Computed values

Within GGA-PBEsol, Heusler LiNi₂Sn (r2SCAN-optimized geometry) (remark: the lattice has imaginary phonons at 295 K in one or more functionals) is found to have a ⟨vF⟩ of 6.14 ×10⁵ m/s.